Simulation summary

When the gas-phase reaction TaF4(NHtBu) → TaF4 + NHtBu is calculated with PBE0-D3(BJ), the r(Ta-N), leaving ligand, reactant geometry is 1.932 angstrom, the total Wiberg-Mayer bond order to the dissociating ligand is 1.16, the relaxed force constant of the dissociating bond is 415 N/m, the total Bader charge of the departing ligand in the reactant complex is -0.40 e and the vertical electronic dissociation energy (unrelaxed fragments) is 449 kJ/mol. When the intrinsic stacking fault on (111) in BN [F-43m] (under 2% compressive biaxial strain in the plane, repeated every 48 Å) is calculated with HSE06 on r2SCAN geometries (remark: not checked against measurements; a shift away from the gap comes only from the repetition), the calculated BGN is -0.005 eV, the VBM shift relative to the perfect crystal is 0.035 eV and the conduction-band-edge shift with respect to the defect-free crystal, ΔE_CBM is 0.040 eV. We ran r²SCAN on the hydrogen–oxygen complex (Hᵢ–Oᵢ) in ordered Hf₀.₅Zr₀.₅O₂ [Pc, no. 7] (ordered alloy, lowest-energy configuration for each charge state) (remark: not checked against measurements) and found that its lowest principal elastic dipole moment at charge -3 and E_F = E_v (positive sign: defect expands the lattice) is 2.0 eV, its middle eigenvalue of the elastic dipole tensor, charge state -3, E_F at the valence band maximum (positive for lattice expansion) is 17.6 eV and its largest eigenvalue of the defect force-dipole tensor at charge -3, with the Fermi level at the valence band edge (positive when the defect expands the lattice) is 27.2 eV. We ran CCSD(T)//ωB97X-D3(BJ) on the electron-impact fragmentation of SiHClI gas into the cation SiHI⁺ and the atomic anion Cl⁻ (remark: not checked against measurements) and found that its 0 K thermochemical threshold energy is 8.50 eV.